First-principles data

- CTi2 (Pnma), (100)-oriented surface, slab thickness = 19.8 Å: PBEsol surface energy 2.9 J/m2
- MgZnSe2 (Pna21), (100) surface, 10.6 Å film: HSE06 surface energy 0.4 J/m2
- Ag4Cu (P4/nmm), (110) surface, 8.1 Å film: PBEsol surface energy 1.2 J/m2
- Zr2AgAl (I4/mmm), (100) surface, 4.3 Å film: PBEsol surface energy 1.7 J/m2
- Bi2Cs2HgRb2 (R-3m), (11-20)-oriented surface, slab thickness = 6.4 Å: LDA (remark: doubtful: it includes the strain energy of another functional's geometry) surface energy 0.2 J/m2
- α-C3Mg2, (100)-oriented surface, slab thickness = 15.8 Å: PBEsol+D3(BJ) (remark: doubtful: it includes the strain energy of another functional's geometry) surface energy 1.7 J/m2
- V3W (Fm-3m), (110)-oriented surface, slab thickness = 10.6 Å: PBEsol surface energy 2.9 J/m2
- RuTaTiW (P4mm), (110)-oriented surface, slab thickness = 13.3 Å: r2SCAN surface energy 3.0 J/m2